First-principles data

[r2SCAN with spin–orbit coupling] tetragonal MnCsSb (space group P4/nmm): magnetic anisotropy constant K = 0.67 MJ/m³, E_MCA = 0.42 meV per magnetic atom
[DFT (r2SCAN)] monoclinic Pt2Y5Ge5 (space group C2/m): L* = 73, CIELAB a* = 4, CIELAB b* = 2, chroma C* = 4